Compound  Space group  Case  Theory  Remark  Result
InGaZnO4 with an amorphous structure  -  O atom (bonded to 2 Ga and 1 Zn; 3.54 Å from the defect) at an O vacancy (charge 0; the missing O was bonded to 1 In, 1 Ga and 2 Zn; nearest metals In at 1.7 Å, Zn at 1.9 Å, Zn at 2.1 Å, Ga at 2.6 Å and In at 3.3 Å)  r2SCAN  not checked against measurements; a learned potential made the glass; with the core hole its sign may differ  initial-state O 1s binding-energy shift (relative to its element's mean in the defect-free film) -0.44 eV; initial-state O 1s binding-energy shift (relative to the same atom without the defect) -0.05 eV
amorphous In-Ga-Zn-O (In:Ga:Zn = 5:1:6)  -  In atom (bonded to 4 O; to 5 O without the defect; 2.45 Å from the defect) at an O vacancy (charge 0; the missing O was bonded to 2 In and 2 Zn; nearest metals Zn at 2.1 Å, In at 2.3 Å, Zn at 2.3 Å, In at 2.5 Å and Zn at 2.9 Å)  HSE06 on r2SCAN geometries  such values missed their lab check, which had only other elements; a learned potential made the glass; it may ionize in a larger cell  quadrupole coupling C_Q of ¹¹⁵In 386 MHz
a free-standing (100) film of 6 cation layers cut from cubic (Fm-3m) ZrO2  -  bare, held to its symmetry  r2SCAN on r2SCAN+rVV10 geometries  not checked against measurements; keeps its phase only while its symmetry is held  surface energy (mean of both faces) 2.41 J/m²; energy relative to the bulk monoclinic (P21/c) phase 814.3 meV per cation; magnitude of the difference between its faces' vacuum levels 0.00 eV
gas-phase reaction SiH3(NMe2) → SiH(NMe2) + H2  -  -  r2SCAN-D4//PBE0-D3(BJ)  the same calculation in ωB97M-V missed its lab check  activation enthalpy at 298 K (one step) 237.1 kJ/mol
coherent epitaxial Al film on Rh(110)  -  -  r2SCAN+rVV10  -  biaxial misfit strain (positive if stretched) (against its own fcc (110)) -5.0 %
amorphous SiO2 film surface with an areal OH density of 4.1/nm²  -  tricarbonyl(trimethylenemethane)ruthenium adsorbed on a full inhibitor layer of (tert-butyl)(dimethylamino)dimethylsilane (bound by SiMe2(tBu)(NMe2) + H* → SiC6H15* + C2H7N; 2.1 per nm²), 1.45 nm² cell  transition-state theory on rev-vdW-DF2//r2SCAN+rVV10  not checked against measurements; one patch of a glass that a learned potential made; the slab has a lower form; with estimated vibrations  log10 of the rate constant of molecular desorption in s⁻¹ (150 °C) 12.0
wurtzite AlN with Ca on 12.5% of the cation sites and Zr on 12.5% of the cation sites  -  stress-free, one quasi-random Al36Ca6Zr6N48 cell  LDA  -  static permittivity perpendicular to c (at fixed strain) 10.06; static permittivity along c (at fixed strain) 13.00
AlH2(acac) adsorbed on Al-terminated RuAl(100)  -  acac: acetylacetonate  rev-vdW-DF2  -  shortest bond from adsorbate Al to surface Al 2.63 Å; shortest bond from adsorbate Al to surface Ru 2.70 Å; shortest bond from adsorbate C to surface Al 2.26 Å; shortest bond from adsorbate O to surface Al 1.85 Å; shortest bond from adsorbate H to surface Al 1.81 Å; longest C-C bond length within the adsorbate 1.52 Å
hexagonal BaTl2  #194  r2SCAN structure  PBEsol  -  ballistic conductance per area (across the (0001) plane) 0.0906 ×10¹⁵ S/m²; ballistic conductance per area (across the (10-10) plane) 0.103 ×10¹⁵ S/m²; ballistic conductance per area (across the (11-20) plane) 0.103 ×10¹⁵ S/m²; ballistic conductance per area (across the (10-11) plane) 0.102 ×10¹⁵ S/m²
Mo(110) (clean surface)  -  reaction IiPr → C9H15N2* + H* (by C-H scission; IiPr = 1,3-diisopropylimidazol-2-ylidene), 1.12 nm² cell  optB88-vdW//r2SCAN+rVV10  r2SCAN+rVV10 missed its lab check on barriers  activation barrier (from the adsorbed state) 0.80 eV; transition-state energy (relative to the separated reactants) -2.63 eV
Cl replacing Ru at the coincidence heterointerface of RuAl(110) and the Ta-terminated (0001) face of WC-prototype TaN  -  substituting on the most open Ru site, one solute atom per 1.51 nm², matched at 6:10 surface cells, rotated by 24.7°, TaN strained by 1.6% and -0.5%  r2SCAN  not checked against measurements; an idealized interface, with no sites tried inside the TaN  segregation energy from a substitutional site in bulk RuAl (negative if bound) -0.52 eV
the aqueous half-reaction [MoOF4(H2O)]⁻ + e⁻ ⇌ [MoF4(OH)2]²⁻  -  -  LC-ωPBE-D3(BJ)/SMD//B3LYP-D4 with no outer waters and a literature proton hydration energy  the same calculation in ωB97M-V/SMD missed its lab check; the method's mean absolute error on like measurements is 0.44 V  standard reduction potential vs SHE -0.77 V
Si(100)-2×1:Cl, with a single Cl on every dimer atom  -  PCl3 adsorbed, 1.18 nm² cell  r2SCAN+rVV10  -  change in the cell's dipole moment on adsorption (positive if its positive end points outward) -0.15 e Å; zero-point correction to the adsorption energy 0.01 eV; harmonic entropy of adsorption (250 °C, 1 bar) -148 J/(mol K)
amorphous In-Ga-Zn oxide (In:Ga:Zn = 3:1:1)  -  In atom (bonded to 5 O; 3.48 Å from the defect) at an O vacancy (charge +2; the missing O was bonded to 2 In, 1 Ga and 1 Zn; nearest metals Zn at 2.1 Å, In at 2.4 Å, Ga at 2.5 Å, In at 2.7 Å and Zn at 3.3 Å)  LAK on r2SCAN geometries  such values missed their lab check, which had only other elements; a learned potential made the glass; includes a lasting rearrangement of the glass  quadrupole coupling C_Q of ¹¹⁵In -210 MHz
the gas-phase dissociative ionization e⁻ + MnI2 → MnI⁺ + I + 2 e⁻  -  -  B2GP-PLYP-D3(BJ)//ωB97X-D3(BJ)  not checked against measurements; includes a large, rough spin-orbit shift  thermochemical threshold energy at 0 K 10.81 eV
monoclinic HfO2  P21/c  N on O's site, on the O site with 3 Hf neighbours at a mean 2.08 Å, net spin 1 μB at charge +2 and 0 μB at charge +1, in a metastable form at charge +2  DD-r2SCAN  one charge is never the lowest (negative U); such values missed their lab check  relaxation energy (charge +2, from the geometry of charge +1) 1.39 eV; Huang Rhys factor (charge +2, from the geometry of charge +1) 34; effective phonon energy (charge +2, along the +2/+1 configuration coordinate) 36 meV; relaxation energy (charge +1, from the geometry of charge +2) 1.42 eV; Huang Rhys factor (charge +1, from the geometry of charge +2) 34; effective phonon energy (charge +1, along the +2/+1 configuration coordinate) 37 meV
W(110) (clean surface)  -  dichlorobis(cyclopentadienyl)hafnium adsorbed on a full inhibitor layer of acetic acid (bound by AcOH → C2H3O2* + ½ H2; 7.4 per nm²), 1.48 nm² cell  r2SCAN+rVV10  not checked against measurements  molecular adsorption energy (negative if bound) -0.55 eV
amorphous oxide of Ga and Zn in the atomic ratio 1:1  -  Zn atom (with a share of the trapped electrons; neighbours O at 1.94, 2.08 and 2.14 Å; nearest metal Zn at 2.49 Å; 3.65 Å from the defect) at interstitial H (charge -1; as a hydroxyl; nearest metals Zn at 2.5 Å, Ga at 2.6 Å, Zn at 2.6 Å, Zn at 2.6 Å and Zn at 2.6 Å)  LAK on r2SCAN geometries  such values missed their lab check; a learned potential made the glass; it may ionize in a larger cell; metals trap two of the electrons, and in HSE06 such forms are almost never as stable as charge +1; includes a lasting rearrangement of the glass  quadrupole coupling C_Q of ⁶⁷Zn -20.2 MHz; field-gradient asymmetry η 0.68
gas-phase reaction NbCl4(OiPr) → NbCl4 + OiPr  -  -  ωB97M(2)//PBE0-D3(BJ)  not checked against measurements  bond dissociation enthalpy at 298 K 344.2 kJ/mol
CH2C(O)CCHCHC(ads) → CHC(O)CCHCHC(ads) + H(ads) on the Rh(211) surface  -  -  rev-vdW-DF2  this method missed its lab check  activation barrier from the adsorbed reactant 0.79 eV
gaseous CrS3⁺  -  doublet, rearranged, cation of: chromium trisulfide  ωB97X-D3(BJ)  -  zero-point energy 0.118 eV
SiClI2 adsorbate on the silicon-terminated (112) face of tetragonal-phase WSi2  -  -  rev-vdW-DF2  this method missed its lab check  formation energy (against HCl(g), SiH4(g), HI(g) and H2(g)) -3.58 eV
180° domain wall on the (10-10) plane in wurtzite Ga0.935Sc0.065N  -  the zigzag inversion boundary IDB*, one random arrangement of 216 sites  r2SCAN+rVV10  not checked against measurements  wall energy 309 mJ/m²; mean barrier for the wall to move one step, held flat 529 mJ/m²
bare (0001) surface of α-Al2O3  -  ordered monolayer of the carboxylic acid C13H23F3O2 (R-COOH → RCOO* + H*, R = 12,12,12-trifluorododecyl, H* on a surface anion), 3.83 molecules per nm², 3 per cell  rev-vdW-DF2  this kind of calculation missed its lab check; such tilts were far too large; includes a rearrangement of the surface; a surface atom has sunk, which raises the work function, and another form may be as low  mean tilt of the tails from the surface normal 46.3 degrees
clean (001) surface of C54-type TiSi2  -  MoF6 adsorbed, 1.57 nm² cell, gas at 10 Pa  transition-state theory on optB88-vdW//r2SCAN+rVV10  not checked against measurements; a lower, reacted state exists; includes a rearrangement of the surface; the adsorbed molecule has a nearly broken bond; the slab has a lower form  log10 of the equilibrium fractional coverage by the intact molecule, ignoring reactions (250 °C) 0.0
monoclinic (P21/c) HfO2 with uncompensated vacancies on 4.69% of the O sites  -  stress-free, Hf32O61 cell  LDA  not checked against measurements  mean static permittivity (at fixed strain) 18.1; mean optical permittivity 5.77; lowest principal static permittivity (at fixed strain) 14.6; middle principal static permittivity (at fixed strain) 18.8; highest principal static permittivity (at fixed strain) 20.9
La-doped rutile TiO2 with 2 La replacing Ti and 1 O vacancy per 8 formula units  -  lowest arrangement found, (110) film clamped to the lattice of SnO2, space group P1, the ideal rutile cell's axes a ≤ b, single domain at 0 K and fixed strain  PBEsol  the same calculation in r2SCAN+rVV10 missed its lab check; the rutile cell is probably only metastable; the rutile cell is partly reconstructed; functionals disagree on how polar it is; for one orientation of the dopants; undoped rutile TiO2 comes out much too soft  permittivity between fields of ±1 MV/cm (normal to the film) 15.2; polarization induced by 1 MV/cm (normal to the film, in the stiffer sense) 1.24 μC/cm²; energy density stored at 1 MV/cm (normal to the film, in the stiffer sense) 0.62 J/cm³
amorphous oxide of In and Ga in the atomic ratio 1:1  -  O atom (bonded to 1 In and 2 Ga; 3.14 Å from the defect) at an O vacancy (charge 0; the missing O was bonded to 2 In and 1 Ga; nearest metals In at 1.8 Å, In at 2.3 Å, Ga at 3.0 Å, Ga at 3.1 Å and Ga at 3.3 Å)  LAK on r2SCAN geometries  such values missed their lab check; a learned potential made the glass  quadrupole coupling C_Q of ¹⁷O 5.09 MHz
cubic AlIr  #221  free-standing [111] nanowire (d = 1.33 nm), 54 atoms per repeat, as Al27Ir27, 300 K, current along the wire, by projection on atomic spheres  r2SCAN  magnetic here, unlike the bulk, perhaps spuriously; functionals differ widely on its moments; its moments gain little, and may vanish with more k-points; the k-mesh may miscount a channel  share of the ballistic conductance (on the undercoordinated atoms) 72.0 %
amorphous-phase HfSiO4  -  one He atom, at one cell's lowest site, centred 3.15 Å from the nearest atom of the undisturbed glass, closest contact He to O 3.15 Å, at rest  r2SCAN+rVV10  a learned potential made the glass  harmonic wavenumber of the guest with the glass held still (highest mode) 90 cm-1; harmonic wavenumber of the guest with the glass held still (2nd highest mode) 70 cm-1
w-GaN:Lu with Lu at 33.3% of cation sites  -  (0001) film at 0% biaxial strain, one quasi-random Ga32Lu16N48 cell  LDA  not checked against measurements  longitudinal sound speed along c at open circuit 5.67 km/s
monoclinic gallium oxide  -  N_O–V_Ga, charge -1, spin 1/2, on the Ga site with 4 O at a mean 1.84 Å and the O site with 3 Ga at a mean 1.87 Å, about C1 symmetry, nucleus: Ga with 6 O at 1.93 to 2.05 Å, 2.9 Å from the atom with the most spin  HSE06  this charge is never the stable one; the isotropic part lacks core polarization  isotropic ⁶⁹Ga hyperfine coupling a 15.9 MHz; axial ⁶⁹Ga hyperfine coupling b (A∥ = a + 2b) 2.36 MHz